Compound & Space group & Theory & Mean density of states in a window of roughly ±0.4 eV centred on E$_F$ [states/eV per atom] \\
\hline
IrRhIn$_2$ & P4/mmm, #123 & PBEsol & 0.437 \\